Calculated properties

With RPBE//rev-vdW-DF2, we obtain for Ni(CO)3* → Ni(CO)2* + CO* on Al-terminated Ni2Al3(10-11) (remark: a bond is so stretched that an adsorbate may be little more than its pieces) an activation barrier from the adsorbed reactant of 0.19 eV.
Calculations on the breakup of surface-bound CH3OH into adsorbed CH3 and OH fragments on the (0001) face of ruthenium already carrying 2.9 CH2CHCH2 per square nanometer (1.02 nm² surface supercell) with optB88-vdW//rev-vdW-DF2 (remark: the same calculation in rev-vdW-DF2 missed its lab check on clean surfaces' barriers; the program warned about an electronic state; a lower path, on which other bonds change too, may exist) yield an activation barrier from the adsorbed reactant of 1.58 eV, a reverse activation barrier from the separately adsorbed products of 2.29 eV and an energy of the transition state relative to the gas-phase reactant of 0.95 eV.
With r2SCAN+rVV10//rev-vdW-DF2, we obtain for the reaction Ta(HI)(NH)I4* → Ta(NH)I4* + HI* on N-terminated ε-TaN(10-11) (remark: the same calculation in rev-vdW-DF2 missed its lab check; further bonds break past the saddle) an activation barrier from the adsorbed reactant of 0.00 eV.
With optB88-vdW//rev-vdW-DF2, we obtain for the reaction Al(N(CH3)2)3* → Al(N(CH3)2)2* + N(CH3)2* on Al/Ni-terminated NiAl(110) precovered with 2.4 acac per nm² (1.64 nm² cell, acac: acetylacetonate) (remark: the same calculation in rev-vdW-DF2 missed its lab check on clean surfaces' barriers) an activation barrier from the adsorbed reactant of 0.82 eV, an energy of the transition state relative to the gas-phase reactant of 0.14 eV and an energy of the transition state less that on the clean surface, both relative to the gas of 2.12 eV.
Calculations on CNH2* → CNH* + H* over the clean Al-terminated D023-ZrAl3(110) surface with RPBE//rev-vdW-DF2 yield an activation barrier from the adsorbed reactant of 1.40 eV.
With RPBE//rev-vdW-DF2, we obtain for H loss from Si3H8* to give SiH3SiH2SiH2* and H* on the Si-terminated (111) facet of NiSi2 already carrying 8.7 Cl adatoms per nm² (1.15 nm² surface supercell) (remark: the surface itself rearranges; the layer rearranges into a higher form than its reference, and a lower one may exist; the reactant is unbound in this method, so this means little) an activation barrier from the adsorbed reactant of 2.51 eV.
Calculations on the reaction MoO2(acac)2* → MoO2(acac)* + acac* on Mo(110) precovered with 9.1 NH per nm² (1.75 nm² cell, acac: acetylacetonate) with rev-vdW-DF2 (remark: this method missed its lab check on clean surfaces' barriers; the layer rearranges into a higher form than its reference, and a lower one may exist; the layer has a lower arrangement that the search missed; the barrier may be too high, as the path starts above the reactants' lowest state; only an estimate, as no saddle converged) yield an activation barrier from the adsorbed reactant of 2.38 eV.
Calculations on CH3OH(a) → CH3(a) + OH(a) on fluorine-precovered iridium (211) at 12.8 F nm⁻² (1.09 nm² surface supercell) with RPBE//rev-vdW-DF2 (remark: the barrier may be far too high, as the path may not begin at the reactant's lowest pose) yield an activation barrier from the adsorbed reactant of 2.29 eV and an energy of the transition state less that on the clean surface, both relative to the gas of -0.06 eV.
With optB88-vdW//rev-vdW-DF2, we obtain for the reaction Rh(EtCp)(CO)2* → Rh(EtCp)(CO)* + CO* on Rh(111) precovered with 1.3 (EtCp) per nm² (1.57 nm² surface supercell) (remark: the same calculation in rev-vdW-DF2 missed its lab check on clean surfaces' barriers) an activation barrier from the adsorbed reactant of 0.07 eV and an energy of the transition state relative to the gas-phase reactant of -3.50 eV.
Calculations on the reaction Si2Cl6* → 2 SiCl3* on Ni-terminated δ-Ni2Si(100) (axes b < a < c) precovered with 3.8 Cl per nm² (1.05 nm² surface supercell) with optB88-vdW//rev-vdW-DF2 (remark: the same calculation in rev-vdW-DF2 missed its lab check on clean surfaces' barriers; the layer rearranges into a higher form than its reference, and a lower one may exist; the barrier may be too high, as the path starts above the reactants' lowest state; the surface itself rearranges; only an estimate, as no saddle converged) yield an activation barrier from the adsorbed reactant of 0.60 eV.
Calculations on the reaction CHCHCHCC* → CHCHCH* + C2* on Al/Cu-terminated η2-CuAl(001) (axes b < c < a) with rev-vdW-DF2 (remark: this method missed its lab check; the surface itself rearranges) yield an activation barrier from the adsorbed reactant of 0.98 eV.
With r2SCAN+rVV10//rev-vdW-DF2, we obtain for the Si2Cl6* → 2SiCl3* step on Si-terminated CoSi2(111) + 16.1 Si/nm² (1.12 nm² surface supercell) (remark: the same calculation in rev-vdW-DF2 missed its lab check on clean surfaces' barriers; a lower path, on which other bonds change too, may exist; only an estimate, as no saddle converged) an activation barrier from the adsorbed reactant of 1.57 eV and an energy of the transition state relative to the gas-phase reactant of 1.09 eV.
Calculations on the reaction Ru(acac)(CO)* → Ru(acac)* + CO* on Al/Ru-terminated RuAl(110) (acac: acetylacetonate) with RPBE//rev-vdW-DF2 yield an activation barrier from the adsorbed reactant of 0.40 eV.
Calculations on the elementary step HCHO* → CH2* + O* on the Al/Cu-terminated θ-CuAl2(101) surface with RPBE//rev-vdW-DF2 yield an activation barrier from the adsorbed reactant of 0.91 eV and an energy of the transition state relative to the gas-phase reactant of -0.01 eV.
Calculations on H loss from SiH3N(C(CH3)(NCH(CH3)2))(CH(CH3)2)* to give SiH2N(C(CH3)(NCH(CH3)2))(CH(CH3)2)* + H* on CoSi(100) (Co/Si-terminated) with rev-vdW-DF2 (remark: this method missed its lab check; a lower, chelated state may have been missed; it probably has a faster way to split) yield an activation barrier from the adsorbed reactant of 0.53 eV.
With optB88-vdW//rev-vdW-DF2, we obtain for Mo(OH)Cl4_ads → MoOCl4_ads + H_ads on silicon-terminated Mo5Si3(110) (remark: the same calculation in rev-vdW-DF2 missed its lab check) an activation barrier from the adsorbed reactant of 0.83 eV.
Calculations on Cl loss from SiH2Cl2* to give SiH2Cl* and Cl* on the Si-terminated (10-12) facet of NbSi2 already carrying 16.9 Nb adatoms per nm² (1.53 nm² surface supercell) with r2SCAN+rVV10//rev-vdW-DF2 (remark: the same calculation in rev-vdW-DF2 missed its lab check on clean surfaces' barriers; the surface itself rearranges; an adsorbed state may be short-lived; it may split as it lands; the layer has a lower arrangement that the search missed; the layer is metastable; further bonds break past the saddle) yield an activation barrier from the adsorbed reactant of 0.03 eV.
With r2SCAN+rVV10//rev-vdW-DF2, we obtain for the elementary step cyclo[CCHCHCHCHCH]* → cyclo[CCCHCHCHCH]* + H* on C54-type TiSi2(131) with mixed Si/Ti termination (lattice setting a < b < c) (remark: the same calculation in rev-vdW-DF2 missed its lab check) an activation barrier from the adsorbed reactant of 0.90 eV.
Calculations on the TaCl5* → TaCl4* + Cl* elementary reaction on Si-terminated TaSi2 ((10-12) facet) with an Cl precoverage of 7.9 per nm² (1.53 nm² surface supercell) with r2SCAN+rVV10//rev-vdW-DF2 (remark: the same calculation in rev-vdW-DF2 missed its lab check on clean surfaces' barriers; the surface itself rearranges; the layer rearranges into a lower form than its reference; the layer has a lower arrangement that the search missed; the saddle has no imaginary mode on a rigid slab; counts from the reactant's rearranged layer; the top may be too high, as its layer is in a higher form than the reactant's; may include a further rebuilding of the surface) yield an activation barrier from the adsorbed reactant of 1.94 eV.
Calculations on the reaction TiCpCl3* → Ti(cyclo[CCHCHCHCH])Cl3* + H* on Al-terminated γ-TiAl(110) precovered with 6.6 H per nm² (1.37 nm² surface supercell) with RPBE//rev-vdW-DF2 (remark: the layer rearranges into a lower form than its reference; the layer has a lower arrangement that the search missed; counts from the reactant's rearranged layer; the top may be too high, as its layer is in a higher form than the reactant's) yield an activation barrier from the adsorbed reactant of 1.59 eV.
With rev-vdW-DF2, we obtain for H transfer from adsorbed SiH3CH3 to the Mo/Si-terminated tetragonal MoSi2(110) surface to give SiH2CH3* and H* (remark: this method missed its lab check; an earlier saddle may be higher; the top lies below the separated reactants or products) an activation barrier from the adsorbed reactant of 0.01 eV and an energy of the transition state relative to the gas-phase reactant of -1.35 eV.
Calculations on the reaction SiHBr* → SiH* + Br* on Si-terminated HfSi(210) (axes b < c < a) with rev-vdW-DF2 (remark: this method missed its lab check) yield an activation barrier from the adsorbed reactant of 0.04 eV.
With rev-vdW-DF2, we obtain for the reaction SiH3I* → SiH3* + I* on Ni/Si-terminated NiSi(010) (axes b < a < c) (remark: this method missed its lab check; it probably has a faster way to split) an activation barrier from the adsorbed reactant of 0.03 eV and an energy of the transition state relative to the gas-phase reactant of -1.14 eV.
Calculations on the SiBr3Cl* → SiBr3* + Cl* step on ZrSi2(021) with Si termination and axes c < a < b with RPBE//rev-vdW-DF2 (remark: DFT didn't follow the whole path; the reactant is unbound in this method, so this means little) yield an activation barrier from the adsorbed reactant of 0.51 eV.